First-principles data

crystal, space group, method, Sommerfeld coefficient γ in r2SCAN [mJ/(mol K²)]
BeB₂, Cmcm, r2SCAN with the coupling to phonons, 0.66